I-42d CuInTe2(103) on Fm-3m CrN(100)
functional: r²SCAN+rVV10
ideal work of separation (W_sep): 0.775 J m-2
shortest distance across the interface: 1.91 Å
interface dipole (ID): 0.922 eV

cubic CdS(100)/hexagonal MoTe₂(0001) junction
functional: r²SCAN+rVV10
ideal work of separation (W_sep): 0.328 J m-2
shortest distance across the interface: 3.12 Å
interface dipole (ID): 0.454 eV

hexagonal InN(0001)A/cubic Rb₂TeCl₆(111) junction
functional: r²SCAN+rVV10
ideal work of separation (W_sep): 0.646 J m-2
shortest distance across the interface: 1.75 Å
interface dipole (ID): -0.408 eV

trigonal Ag₂F(011̄1)/fcc Cu(100) junction, coincidence cell 2
functional: r²SCAN+rVV10
ideal work of separation (W_sep): 2.06 J m-2
shortest distance across the interface: 2.25 Å
ΔΦ (Ag₂F relative to Cu): 0.125 eV

hexagonal Re(0001)/cubic RuSi(100) junction
functional: r²SCAN+rVV10
remark: this method failed a lab check: work of separation
ideal work of separation (W_sep): 4.74 J m-2

tetragonal MnIr(110)/trigonal CaCd₂Sb₂(0001) junction
functional: r²SCAN+rVV10
remark: this method failed a lab check: work of separation
ideal work of separation (W_sep): 2.19 J m-2

P-3m1 Pd3P2S8(0001) on P3121 BiPO4(0001)
functional: r²SCAN+rVV10
ideal work of separation (W_sep): 0.296 J m-2
shortest distance across the interface: 2.97 Å
interface dipole (ID): -0.505 eV

pyrochlore La₂Zr₂O₇(110)/trigonal SrMg₂As₂(0001) junction
functional: r²SCAN+rVV10
ideal work of separation (W_sep): 0.851 J m-2
shortest distance across the interface: 1.98 Å
interface dipole (ID): -0.959 eV